Simulation summary

DFT (r2SCAN) gives the orthorhombic SnZnNa2(310) surface (space group Cmcm) a work function of 3.43 eV.
DFT (r2SCAN) gives TaGe9 (space group P-31m) a density of 6.99 g/cm³, an energy above competing phases of 326 meV/atom, a cohesive energy of 4.03 eV/atom and a states at Fermi level of 0.47 per eV per atom.
DFT (r2SCAN) predicts that tetragonal Ca4SiO2 (space group I4/mmm) has a volume of 19.1 Å³/atom.
DFT (LDA) gives tetragonal Ga2Co (space group P4/mmm) a bulk modulus of 140 GPa.
DFT (r2SCAN) predicts that LiInSe2 (space group R-3m) has an energy of formation of -0.99 eV/atom.
DFT (r2SCAN) predicts that triclinic VCdCaO3Te (space group P1) has a density of 4.45 g/cm³, an energy above competing phases of 117 meV/atom and a cohesive energy of 4.87 eV/atom.
r2SCAN+rVV10 gives monoclinic ScNiSe (space group P2/m) (remark: the magnetic order is undecided) a largest atomic moment of 0.86 μB, a magnetisation of 0.09 T, a size of the spin polarisation at Fermi level of 30 % and a lead of parallel spins over the best other order of 0.0 meV per magnetic atom.
r2SCAN+rVV10 predicts that triclinic VAlSeS3 (space group P1) has a density of 3.50 g/cm³, an energy above competing phases of 35 meV/atom and a cohesive energy of 4.45 eV/atom.
DFT (r2SCAN) predicts that Y2CoVN4 (space group P21/c) has an energy of formation of -1.30 eV/atom.
DFT-PBEsol gives LuMnC (space group P42/mmc) a net moment of 0.00 μB/atom.
DFT (r2SCAN) predicts that tetragonal WIn2CuO4 (space group P4/nmm) has a volume of 18.3 Å³/atom.
DFT (HSE06) predicts that orthorhombic MnTeO3 (manganese tellurite) (space group Pnma) (start: HSE06) has a band gap of the HSE06 run from which G0W0 starts of 3.97 eV.
hybrid DFT (HSE06) predicts that tetragonal RuNa4O4 (space group I4/m) has a theoretical band gap of 2.06 eV.
DFT (r2SCAN) gives CuGeC (space group P-3m1) a volume of 13.4 Å³/atom.
DFT (r2SCAN) gives orthorhombic MgYO (space group Cmce) a bulk modulus of 59 GPa.
r2SCAN+rVV10 predicts that monoclinic TaSnCu2Te5 (space group P2/c) has a volume of 28.7 Å³/atom.
r2SCAN+U gives monoclinic Cr2AgNa2O8 (space group P21/c) a largest atomic moment of 0.41 μB, a magnetisation of 0.00 T and a lead of parallel spins over the best other order of -12 meV per magnetic atom.
DFT (r2SCAN) predicts that MnNb2N3 (space group Cmcm) has an energy of formation of -1.08 eV/atom.
r2SCAN+rVV10 gives trigonal Sn5Te4 (space group P-3m1) a volume of 31.2 Å³/atom.
DFT (r2SCAN) predicts that orthorhombic Rh2Y3Ge (space group Pnma) has an energy of formation of -0.81 eV/atom.
DFT (r2SCAN) gives orthorhombic CeBN (space group Cmcm) an energy of formation of -1.35 eV/atom.
r2SCAN+rVV10 gives monoclinic SnGeO (space group P21/m) an energy of formation of -0.91 eV/atom.
DFT (r2SCAN) gives CuMgGe3N5 (space group P21) a volume of 11.4 Å³/atom.
r2SCAN+rVV10 gives tetragonal AlZn2Au6Ag (space group P4/mmm) a net moment of 0.00 μB/atom.
r2SCAN+U+rVV10 predicts that tetragonal Mg2GeSiO6 (space group I41/acd) (no spin) has a density of 4.10 g/cm³.
r2SCAN+U gives tetragonal Mn2Si3O8 (space group P-4) a shear modulus of 31 GPa and a Young's modulus of 79 GPa.
r2SCAN+U predicts that hexagonal AuCo3O6 (space group P63/mmc) has a net moment of 0.00 μB/atom.
r2SCAN+rVV10 predicts that Bi2B9S9 (space group P-3m1) (no spin) has a shear modulus of 26.5 GPa and a Young's modulus of 66.2 GPa.
DFT (r2SCAN) gives orthorhombic RuCu2O6 (space group Pbcn) a net moment of 0.00 μB/atom.
DFT (r2SCAN) gives orthorhombic RuMnMg2N4 (space group Imma) a density of 5.70 g/cm³, an energy above competing phases of 74 meV/atom, a cohesive energy of 4.56 eV/atom and a states at Fermi level of 0.22 per eV per atom.
DFT (r2SCAN) gives tetragonal K3VO4 (potassium orthovanadate) (space group I-42m) a density of 2.60 g/cm³, an energy above competing phases of 57 meV/atom and a cohesive energy of 4.64 eV/atom.
PBEsol+DMFT at 600 K with a fixed double counting, paramagnetic predicts that hexagonal GaCr2Ti2C3 (space group P63/mmc) (double counting: fixed, bands: pbesol, kelvin: 600) has a paramagnet's gap by DMFT of 0.0 eV, a mass enhancement by DMFT of 2.08, an electronic heat capacity coefficient γ by DMFT, per formula unit of 26.5 mJ/(mol K²), a paramagnet's largest lasting local moment along one axis by DMFT of 1.02 μB and a largest instantaneous local moment along one axis by DMFT of 2.18 μB.